Co₅Ni₄ (301) (I4/mmm) / RPBE / energy of hydrogen adsorption with the revised Perdew–Burke–Ernzerhof (RPBE) functional: -0.39 eV
Ti₂Si (001) (I4/mcm) / r²SCAN / surface energy γ: 2.4 J m⁻²
La4RuSi5O18 (P1) / PBE0 / calculated minimum direct band gap: 3.53 eV / density: 4.52 g/cm^3 / decomposition energy (negative if stable): 117 meV per atom
BeCdGe₂As₄ (I4̄) / r²SCAN / net spin moment: 0.0 μB per atom
Ca5Pd6Ge6 (Im-3m) / RPBE (remark: +0.98 eV on another face) / relative adsorption energy E_ad(H) − E_ad(CO) at the RPBE level: 0.76 eV
Ni₂Cu₃Ga₈ (R3̄m) / r²SCAN / calculated band gap: 0.0 eV
NbGa₃₁Sb₈As₂₄ (R3m) / r2SCAN+rVV10 / maximum local moment m_max: 1.11 Bohr magnetons / magnetic polarization J: 0.00 T / ferromagnetic stabilization energy relative to the lowest competing magnetic order: -2 meV per magnetic atom
RbC₄O₃N₂H₄I (P2₁/c) / r²SCAN / mean atomic volume: 15 A^3/atom
SrAgAsO4 (Pnma) / HSE / net spin moment: 0.0 μB per atom
TaFeB (112̄1) (P6̄2m) / r²SCAN (remark: on the FeB side of (11−21), next to Fe and Ta) / H₂ dissociated-state energy with the fragments next to each other (r2SCAN meta-GGA): -2.06 eV
LuYO₃ (Pnma) / DD-r2SCANH with spin-orbit coupling / calculated band gap: 7.2 eV
MgHgTe2 (I-42d) / HSE / calculated minimum direct band gap: 1.61 eV / calculated band-gap energy (incl. SOC): 1.33 eV